DFT results

At the r²SCAN level, AgNb₂ [#129] shows a near-Fermi-level density of states (DOS, window half-width ≈ 0.4 eV) of 0.814 states/eV per atom and a frequency of the highest optical mode at Γ in the computed cell of 229.3 cm-1.

According to SOGGA11, Al₆AsPS₄ [#12] (on the lattice of Sc6AsPS4) has a near-Fermi-level density of states (DOS, window half-width ≈ 0.4 eV) of 0.295 states/eV per atom.

According to r²SCAN, Cu₂AuAgCa₂Si₄ [#21] has a near-Fermi-level density of states (DOS, window half-width ≈ 0.4 eV) of 0.300 states/eV per atom, a frequency of the highest optical mode at Γ in the computed cell of 436.2 cm-1 and a mixing energy relative to CaAgCuSi₂ and CaAuCuSi₂ in the I-4m2 structure of -0.222 meV/atom.

According to DFT-LDA, InGeGaTe₃ [#5] has a near-Fermi-level density of states (DOS, window half-width ≈ 0.4 eV) of 0.387 states/eV per atom.

At the rev-vdW-DF2 level, InWO₄ [#14] (-1.2% uniaxial strain along [100]) shows a near-Fermi-level density of states (DOS, window half-width ≈ 0.4 eV) of 0.404 states/eV per atom.

At the GGA-PBEsol level, Ga₃Y₆Mg₂Si [#107] shows a near-Fermi-level density of states (DOS, window half-width ≈ 0.4 eV) of 0.672 states/eV per atom.

According to TASK, SnMnSr [#129] (remark: not the ground state) has a near-Fermi-level density of states (DOS, window half-width ≈ 0.4 eV) of 0.341 states/eV per atom, a DOS spin polarization near E_F of -48.74 % and a max. atomic spin moment m_s of 4.311 μ_B.

According to r2SCAN+SOC, Mo₈W₂NbTa [#2] (+2.4% biaxial strain in the (100) plane) has a near-Fermi-level density of states (DOS, window half-width ≈ 0.4 eV) of 0.473 states/eV per atom.

According to r²SCAN, GaAu₂MgCa [#22] has a near-Fermi-level density of states (DOS, window half-width ≈ 0.4 eV) of 0.429 states/eV per atom and a frequency of the highest optical mode at Γ in the computed cell of 270.9 cm-1.

According to MS-B86bl, Ni₄Y₂Ge₂SbAs [#38] has a near-Fermi-level density of states (DOS, window half-width ≈ 0.4 eV) of 0.468 states/eV per atom.

According to DFT-LDA, VNbN₂ [#174] has a near-Fermi-level density of states (DOS, window half-width ≈ 0.4 eV) of 0.209 states/eV per atom.

At the rVV10 level, PdTeSe [#14] (+0.8% uniaxial strain along [010]) shows a near-Fermi-level density of states (DOS, window half-width ≈ 0.4 eV) of 0.594 states/eV per atom, a strain-induced change in total energy of 0.243 meV/atom and a σ (uniaxial, tension positive) of 0.378 GPa.